crystal, system, method, remark, result
"Ru(0001), with a quarter layer of O in hcp hollows (2×2)", "C atom (bonded to 3 H and N; one of 8 alike) of intact adsorbed Ti(NMe2)4, coverage 0.99 per nm²", r²SCAN on r²SCAN+rVV10 geometries, -, "Q_Bader of C (ground state) 0.35 e; Bader charge on C in the core-hole state, including the charge of the hole -0.77 e; number of electrons gained by the adsorbate on core-hole formation from Bader analysis, which overestimates the charge transfer 0.54; range of initial-state C 1s core-level shifts among like atoms (max − min) 0.57 eV"
hydrogen-passivated Si0.5Ge0.5(100)-2×1 surface (one H on each dimer atom), "C atom (in C2H2F3O2; bonded to H, 2 O and C) of reacted CF3COOH (turned into C2H2F3O2 (with H from the slab, on Si)), adsorption density 0.82 nm⁻²", r²SCAN on r²SCAN+rVV10 geometries, one random arrangement of the alloy; other products may be lower, "Q_Bader of C (ground state) 1.18 e; Bader charge on C in the core-hole state, including the charge of the hole 0.02 e; number of electrons gained by the adsorbate on core-hole formation from Bader analysis, which overestimates the charge transfer 0.18"
amorphous HfO2 with a surface OH density of 6.7 nm⁻², "C atom (in C2F3O2; bonded to 2 O and C) of reacted CF3COOH (split into C2F3O2 (on Hf) and H (on O)), adsorption density 0.84 nm⁻²", r²SCAN on r²SCAN+rVV10 geometries, "one small patch, and a learned potential made the glass; other products may be lower", Q_Bader of C (ground state) 1.77 e
amorphous Al2O3 with a surface OH density of 7.2 nm⁻², "C atom (bonded to 2 H, and to O and Al of the surface) of intact adsorbed CH2, adsorption density 0.90 nm⁻²", r²SCAN on r²SCAN+rVV10 geometries, "one small patch, and a learned potential made the glass; the surface is metastable, as it has a lower form; at best metastable, as a reacted form is lower; a bond of the surface opens", "Q_Bader of C (ground state) -0.17 e; Bader charge on C in the core-hole state, including the charge of the hole -0.77 e; number of electrons gained by the adsorbate on core-hole formation from Bader analysis, which overestimates the charge transfer 0.62"
"Si(100)-(2×1):H,OH with one of each on every dimer and all OH along the same edge of the row", "C atom (in C2H4O2; bonded to 3 H and C) of reacted acetic acid (inserted into a surface Si-Si bond), adsorption density 0.85 nm⁻²", r²SCAN on r²SCAN+rVV10 geometries, other products may be lower, "Q_Bader of C (ground state) 0.06 e; Bader charge on C in the core-hole state, including the charge of the hole -1.08 e; number of electrons gained by the adsorbate on core-hole formation from Bader analysis, which overestimates the charge transfer 0.22"
amorphous SiO2 with a surface OH density of 4.1 nm⁻², "C atom (in C7H9O2Si; bonded to 2 C and Si) of the adsorbed product of the step O-SiPh(OMe)2* + H2O → O-SiPh(OH)(OMe)* + MeOH (earlier: SiPh(OMe)3 binds at O-H and loses OMe as MeOH), adsorption density 0.69 nm⁻²", r²SCAN on r²SCAN+rVV10 geometries, "one small patch, and a learned potential made the glass; the surface is metastable, as it has a lower form; the product may have lower forms", "Q_Bader of C (ground state) -0.64 e; Bader charge on C in the core-hole state, including the charge of the hole -1.54 e; number of electrons gained by the adsorbate on core-hole formation from Bader analysis, which overestimates the charge transfer 0.08"
bare (10-10) face of AlN, "C atom (in C2H6N; bonded to 3 H and N; one of 2 alike) of reacted SiH(NMe2)3 (split into C4H13N2Si (on Al and N) and C2H6N (on Al)), adsorption density 1.08 nm⁻²", r²SCAN on r²SCAN+rVV10 geometries, other products may be lower, "Q_Bader of C (ground state) 0.34 e; Bader charge on C in the core-hole state, including the charge of the hole -0.78 e; number of electrons gained by the adsorbate on core-hole formation from Bader analysis, which overestimates the charge transfer 0.14; range of initial-state C 1s core-level shifts among like atoms (max − min) 0.18 eV"
"Ir(111)-(2×2)-O (θ = 1/4, fcc sites)", "C atom (in C14H17Ru; bonded to 2 H and 2 C; one of 2 alike) of the adsorbed product of the step Ru(EtCp)2 → C14H17Ru* + H* (Ru(EtCp)2 dissociates at a C-H bond of an ethyl's CH3), adsorption density 0.98 nm⁻²", r²SCAN on r²SCAN+rVV10 geometries, the product may have lower forms, "Q_Bader of C (ground state) 0.08 e; Bader charge on C in the core-hole state, including the charge of the hole -1.08 e; number of electrons gained by the adsorbate on core-hole formation from Bader analysis, which overestimates the charge transfer 0.51; range of initial-state C 1s core-level shifts among like atoms (max − min) 0.19 eV"
bare (110)-oriented molybdenum surface, "C atom (in C12H11Mo; bonded to H, 2 C and Mo, and to Mo of the surface; C-C 1.43 to 1.47 Å, C-Mo 2.47 Å, C-surface Mo 2.70 Å) of reacted Mo(C6H6)2 (split into C12H11Mo (on Mo) and H (on Mo)), adsorption density 0.89 nm⁻²", r²SCAN on r²SCAN+rVV10 geometries, other products may be lower, "Q_Bader of C (ground state) -0.26 e; Bader charge on C in the core-hole state, including the charge of the hole -1.25 e; number of electrons gained by the adsorbate on core-hole formation from Bader analysis, which overestimates the charge transfer 0.87"
amorphous InGaZnO4 with a surface OH density of 6.9 nm⁻², "C atom (in CH4AlO; bonded to 3 H and Al) of the adsorbed product of the step O-AlMe2* + H2O → O-AlMe(OH)* + CH4 (earlier: AlMe3 monomer binds at O-H and loses Me as CH4), adsorption density 0.86 nm⁻²", r²SCAN on r²SCAN+rVV10 geometries, "one small patch, and a learned potential made the glass; the surface is metastable, as it has a lower form; the product may have lower forms", "Q_Bader of C (ground state) -0.74 e; Bader charge on C in the core-hole state, including the charge of the hole -1.36 e; number of electrons gained by the adsorbate on core-hole formation from Bader analysis, which overestimates the charge transfer 0.11"
gaseous (cyclopentadienyl)tris(dimethylamido)zirconium (ZrCp(NMe2)3), "C atom (bonded to 3 H and N; one of 6 alike), isolated molecule", r²SCAN on r²SCAN+rVV10 geometries, -, "Q_Bader of C (ground state) 0.41 e; Bader charge on C in the core-hole state, including the charge of the hole -0.74 e; range of initial-state C 1s core-level shifts among like atoms (max − min) 0.30 eV"
bare β-Si3N4(0001), "C atom (in CH3; bonded to 3 H, and to Si of the surface) of reacted CH4 (split into CH3 (on Si) and H (on N)), coverage 0.67 per nm²", r²SCAN on r²SCAN+rVV10 geometries, "the surface is metastable, as it has a lower form; other products may be lower", "Q_Bader of C (ground state) -0.71 e; Bader charge on C in the core-hole state, including the charge of the hole -1.42 e; number of electrons gained by the adsorbate on core-hole formation from Bader analysis, which overestimates the charge transfer 0.24"